DFT results

Compound & Space group & Case & Functional & Remark & Result \\
\hline
copper antimony ditelluride & P3m1, No. 156 & - & r²SCAN+rVV10 & - & crystal density 6.52 g cm⁻³; cohesive energy E$_{c}$ 3.05 eV/atom \\
In$_{2}$O$_{4}$Pb & Pnma, No. 62 & - & HSE06 & - & theoretical lowest direct bandgap 3.42 eV \\
chalcopyrite zinc silicon nitride & - & temperature: 300, grain: 20 & Boltzmann equation in r²SCAN & - & Tr(κ$_{L}$)/3 at 300 K from DFT (r2SCAN) and the Boltzmann transport equation 54.21 W m⁻¹ K⁻¹; r2SCAN BTE phonon thermal conductivity κ$_{ph}$ in the direction of poorest heat conduction at 300 K 52.38 W m⁻¹ K⁻¹; κ$_{L}$ anisotropy (max/min) at 300 K from the r²SCAN phonon BTE 1.11; mean fractional phonon linewidth at T = 300 K from r²SCAN Boltzmann transport calculations 0.70 %; fractional contribution of intermode tunnelling to κ$_{ph}$ at T = 300 K from the phonon Boltzmann equation in r2SCAN 0.34 %; mean phonon thermal conductivity κ$_{ph}$ at 300 K and 20 nm grain size calculated with the r2SCAN functional 5.8 W m⁻¹ K⁻¹ \\
CsCuO & I4/mmm, No. 139 & temperature: 300 & r²SCAN+U & - & c-axis lattice thermal conductivity at 300 K from the Boltzmann transport equation with r2SCAN+U 1.35 W m⁻¹ K⁻¹ \\
CsZnAl2As3 & P42/mmc & - & r2SCAN & - & shear modulus G 29 GPa; tensile modulus 73 GPa \\
Ir$_{2}$Sb$_{3}$ & P6$_{3}$/mmc, No. 194 & - & PBEsol & - & crystal density 11.87 g cm⁻³; energy relative to competing phases 198 meV/atom; DOS(E$_{F}$) 0.44 per eV per atom \\
BeSe$_{3}$Zn$_{2}$ & Cmc2$_{1}$, No. 36 & - & r²SCAN+rVV10 & - & shear modulus G 36 GPa; tensile modulus 93 GPa \\
Al$_{6}$Ni$_{7}$O$_{18}$Sr & P$\bar{1}$, No. 2 & temperature: 300 & Boltzmann equation in the hybrid HSE06 & without scattering by spins & average κ$_{L}$ at 300 K (HSE06, BTE) 3.78 W m⁻¹ K⁻¹; min. principal κ$_{L}$ (300 K, BTE, HSE06) 3.27 W m⁻¹ K⁻¹; HSE06 Boltzmann-transport lattice thermal conductivity anisotropy (highest/lowest direction) at 300 K 1.44 \\
Rb3TlNd4Te8 & R-3m & temperature: 300 & r²SCAN+rVV10 & - & largest eigenvalue of κ$_{lat}$ (r2SCAN, phonon BTE, T = 300 K) 1.09 W m⁻¹ K⁻¹; r2SCAN-BTE orientationally averaged lattice thermal conductivity at 300 K in the isotopically pure limit 1.04 W m⁻¹ K⁻¹; Γ$_{4ph}$/Γ$_{total}$ of heat-carrying phonons (r2SCAN+vdW, 300 K) 18 %; mean free path above which phonons carry half of the heat at 300 K (Boltzmann transport, r²SCAN) 5.2 nm; κ$_{L}$ along a at 300 K (BTE, r2SCAN) 1.09 W m⁻¹ K⁻¹; phonon thermal conductivity along b at 300 K from r²SCAN Boltzmann transport calculations 1.09 W m⁻¹ K⁻¹ \\
CsMo$_{2}$O$_{6}$ & R3m, No. 160 & NSP calculation & r²SCAN+rVV10 & - & E$_{form}$ -2.21 eV/atom \\
BiCaSe$_{4}$Y$_{4}$ & I4/m, No. 87 & - & r²SCAN+rVV10, from the optical spectrum & - & Drude plasma energy ħω_p 4.16 eV \\
BeCaSi & P6$_{3}$/mmc, No. 194 & (10$\bar{1}$0) slab & r2SCAN & - & electron work function 3.53 eV \\